KNaHg₂Br₆ in #148 / HSE12+SOC / computed Eg (direct) 3.441 eV
LaPtBi in P63mc, (11-20) surface, 9.4 Å film / DFT-HSE06 / computed Eg (direct) 0.661 eV
Fr2Na3I5 in C2/m, (010) surface, 9.9 Å film / HSE03 / computed Eg (direct) 3.661 eV
Cs2CuAuCl6 in I4/mmm, (100) surface, 10.7 Å film / DFT-PBEsol / computed Eg (direct) 0.572 eV
RbK₂Bi in #187, (112̄0) slab, slab thickness = 6.2 Å / HISS+SOC / computed Eg (direct) 0.206 eV
ordered Ga₀.₂Al₀.₈N in #82, (100) slab, slab thickness = 3.5 Å / TASK / computed Eg (direct) 1.970 eV
CsRbBr2F2 in I4mm, (110) surface, 11.8 Å film / DFT-PBEsol / computed Eg (direct) 2.582 eV
Sr₂AuSb in #225, (110) slab, slab thickness = 13.7 Å / DFT-HSE06 / computed Eg (direct) 0.634 eV